Simulation summary

With PBEsol, we obtain for a neutral O vacancy in Zr3AlO (Cmcm) (30-atom cell, from the pure elements) a ΔEf of 6.01 eV.
Calculations on a neutral aluminum vacancy defect (site 1 of 7) in Al7P4As3 (Cm) (42-atom cell, from the pure elements) with r2SCAN+D3(BJ)-ATM (remark: doubtful: it includes the strain energy of another functional's geometry) yield a ΔEf of 5.12 eV.
With HSE06, we obtain for a neutral silver vacancy defect (13-fold site) in Mg5Ag5Zn2 (C2/m) (36-atom cell, from the pure elements) (remark: doubtful: it includes the strain energy of another functional's geometry) a ΔEf of 0.88 eV.
Calculations on a neutral Zr-on-Ru antisite in Zr2RuGe2 (P4/mbm) (30-atom cell, from the pure elements) with PET-MAD-S 1.6 (machine-learned potential) yield a ΔEf of 0.38 eV.
Calculations on neutral interstitial hydrogen in melilite-type Ba2CoGe2O7 (24-atom cell, from the pure elements) with vdW-DF2 (remark: doubtful: it includes the strain energy of another functional's geometry) yield a ΔEf of 1.53 eV.
With SevenNet-0 (machine-learned potential), we obtain for a neutral niobium-on-tantalum antisite defect in TiTaNbIr (F-43m) (32-atom cell, from the pure elements) a ΔEf of 0.16 eV.
Calculations on a neutral phosphorus-on-arsenic antisite defect (site 4 of 5) in ordered In0.125Al0.875P0.125As0.875 (Cm) (32-atom cell, from the pure elements) with PBEsol yield a ΔEf of -0.20 eV.
Calculations on a neutral Cs vacancy in CsLiMgS2 (I-4m2) (25-atom cell, from the pure elements) with r2SCAN+D4 yield a ΔEf of 4.26 eV.
Calculations on a neutral Cu-on-Zn antisite (site 3 of 3) in MgLa2Cu3Zn4 (P-4m2) (30-atom cell, from the pure elements) with r2SCAN+SOC (remark: doubtful: it includes the strain energy of another functional's geometry) yield a ΔEf of 0.26 eV.
Calculations on a neutral iridium vacancy defect in LaIrCu (C2/m) (36-atom cell, from the pure elements) with r2SCAN yield a ΔEf of 2.15 eV.
Calculations on a neutral H interstitial in Ti2RuAl3 (P63/mmc) (36-atom cell, from the pure elements) with LDA (remark: doubtful: it includes the strain energy of another functional's geometry) yield a ΔEf of -0.55 eV.
With SevenNet-0 (machine-learned potential), we obtain for a neutral platinum vacancy defect (site 2 of 5) in Mg3WPt12 (P4/mmm) (32-atom cell, from the pure elements) a ΔEf of 0.97 eV.
Calculations on a neutral selenium vacancy defect (site 2 of 5) in ordered In0.875Ga0.125Se0.625S0.375 (P3m1) (48-atom cell, from the pure elements) with r2SCAN+rVV10 yield a ΔEf of 2.36 eV.
Calculations on a neutral calcium vacancy defect (14-fold site) in Ca5P3H (P63/mcm) (36-atom cell, from the pure elements) with r2SCAN+D3(BJ) yield a ΔEf of 3.86 eV.
Calculations on a neutral magnesium-on-rhodium antisite defect in Mg3Rh2NiIn3 (P-62m) (27-atom cell, from the pure elements) with PBEsol yield a ΔEf of 0.97 eV.
Calculations on the neutral zinc self-interstitial in LaZnHfAs3 (P21/m) (24-atom cell, from the pure elements) with OFR2 (remark: doubtful: it includes the strain energy of another functional's geometry) yield a ΔEf of 0.56 eV.
With PBEsol, we obtain for a neutral Ni vacancy (10-fold site) in YTa2Ni9 (R-3m) (36-atom cell, from the pure elements) a ΔEf of 2.06 eV.
With PET-OMat-S (machine-learned potential), we obtain for a neutral tin-on-tellurium antisite defect (7-fold site) in Cs2BaSn2Te4 (C2/m) (27-atom cell, from the pure elements) a ΔEf of 2.70 eV.
Calculations on a neutral yttrium vacancy defect in Mg3Y3PtCuZn (P3) (27-atom cell, from the pure elements) with r2SCAN+SOC (remark: doubtful: it includes the strain energy of another functional's geometry) yield a ΔEf of 2.99 eV.
Calculations on a neutral nitrogen vacancy defect (next to 3 Ga and 1 In) in In2Ga4N5As (P3) (36-atom cell, from the pure elements) with HSE06 (remark: doubtful: it includes the strain energy of another functional's geometry) yield a ΔEf of 3.30 eV.
Calculations on a neutral calcium vacancy defect (13-fold site) in Ca3Mg2Ag (P4/mmm) (24-atom cell, from the pure elements) with PET-OMat-S (machine-learned potential) yield a ΔEf of 1.04 eV.
With r2SCAN, we obtain for neutral interstitial lithium in ordered Mg0.5Zn1.5SiO4 (C2) (28-atom cell, from the pure elements) a ΔEf of 1.33 eV.
Calculations on a neutral nitrogen vacancy defect (site 1 of 3) in PbN3Cl (P21/m) (40-atom cell, from the pure elements) with PET-OMat-S (machine-learned potential) yield a ΔEf of -0.67 eV.
With r2SCAN+SOC, we obtain for a neutral aluminum vacancy defect (site 1 of 6) in Ta2NbNi3Al6 (Cm) (36-atom cell, from the pure elements) (remark: doubtful: it includes the strain energy of another functional's geometry) a ΔEf of 2.03 eV.
With SG4, we obtain for neutral interstitial hydrogen in Ti3Nb2 (I4/mmm) (25-atom cell, Nb-rich) (remark: doubtful: it includes the strain energy of another functional's geometry) a ΔEf of -0.64 eV.
With MS-PBEl, we obtain for a neutral Ga vacancy (next to 4 P) in Ga2Al2NP3 (P1) (32-atom cell, from the pure elements) (remark: doubtful: it includes the strain energy of another functional's geometry) a ΔEf of 3.95 eV.
Calculations on a neutral copper-on-zirconium antisite defect (20-fold site) in ZrCu3 (C2/m) (36-atom cell, Zr-rich) with r2SCAN yield a ΔEf of 1.73 eV.
Calculations on a neutral Al vacancy (site 4 of 5) in InAl5N5As (P3m1) (36-atom cell, from the pure elements) with PBEsol yield a ΔEf of 3.71 eV.
With rVV10, we obtain for a neutral gallium vacancy defect in digallium pentatelluride (C2/m) (35-atom cell, Te-rich) a ΔEf of 1.46 eV.
Calculations on a neutral Pt vacancy in PtAu2 (I4/mmm) (27-atom cell, Au-rich) with r2SCAN yield a ΔEf of 0.64 eV.
Calculations on the neutral rubidium self-interstitial in Rb2PdH6 (Fm-3m) (36-atom cell, from the pure elements) with PBEsol yield a ΔEf of 0.47 eV.
With PBEsol, we obtain for the neutral nitrogen self-interstitial in trihydrogen hexacyanocobaltate (P-31m) (32-atom cell, from the pure elements) a ΔEf of 5.74 eV.